Simulation summary

[DFT-PBEsol] Ag2CuSnS4 (I-4), Al_Sn center, 1/4 substitution: substitution energy = -1.06 eV
[DFT-PBEsol] Cd4Hg3S5Se2 (Cm), P_S center (site 4 of 5), 1/15 substitution: substitution energy = 1.46 eV
[rev-vdW-DF2] Mo2V2S3Se5 (P3m1), Fe_V center (next to 6 Se), 1/6 substitution: substitution energy = 0.65 eV
[r2SCAN+rVV10] awaruite (Ni3Fe), Mn_Ni center, 1/24 substitution: substitution energy = 0.16 eV
[DFT-PBEsol] Pt2PdAl (Fmmm), Sn_Al center, 1/8 substitution: substitution energy = 1.13 eV
[vdW-DF3-opt1] C40 WSi2, Br_Si center, 1/18 substitution (remark: doubtful: it includes the strain energy of another functional's geometry): substitution energy = 4.75 eV
[hybrid DFT (HSE06)] Sc5Ir3 (P-1), Ti_Sc center (site 2 of 3), 1/20 substitution: substitution energy = 0.64 eV
[DFT (r2SCAN)] Al8PAs3Sb4 (Pm), Sn_Al center (site 7 of 8), 1/16 substitution: substitution energy = 1.54 eV
[SevenNet-l3i5 (machine-learned potential)] NbO (Pm-3m), Er substituting for Nb, 1 in 12: substitution energy = -1.12 eV
[DFT (r2SCAN)] TaSi2 (P3_212), Cr_Si center, 1/18 substitution: substitution energy = 1.66 eV
[hybrid DFT (HSE06)] CsHSe (R3m), Sb_Se center, 1/16 substitution: substitution energy = 2.53 eV
[MS-PBEl] LaCrOSe2 (C2/m), Pt substituting for Cr (12-fold site), 1 in 6 (remark: doubtful: it includes the strain energy of another functional's geometry): substitution energy = 2.94 eV
[hybrid DFT (HSE06)] TaWMo3N5 (P3m1), Hf substituting for W, 1 in 4 (remark: doubtful: the cell isn't fully relaxed): substitution energy = -3.84 eV
[r2SCAN+SOC] SrMg2Pd (Cmcm), Ba_Sr center, 1/8 substitution (remark: doubtful: it includes the strain energy of another functional's geometry): substitution energy = 0.14 eV
[hybrid DFT (HSE06)] Tl2PdCl3Br (Amm2), Pb substituting for Tl, 1 in 8: substitution energy = 0.82 eV
[hybrid DFT (HSE06)] Sr2AlNbO6 (Fm-3m), Ru substituting for Al, 1 in 4 (remark: doubtful: it includes the strain energy of another functional's geometry): substitution energy = 5.79 eV